Simulation summary

| compound | space group | case | theory | remark | result |
|---|---|---|---|---|---|
| H2NiC2N4 | Pnnm | Bi substituting for Ni (BiNi), 1 in 4 | HSE06 hybrid DFT | doubtful | computed widest gap in the density of states around EF 1.085 eV |
| ZnHgC4N4S4 | P1 | Te substituting for S (TeS), 1 in 8 | r2SCAN meta-GGA | - | computed widest gap in the density of states around EF 2.494 eV; computed energy separation between the highest filled and lowest empty states 2.494 eV |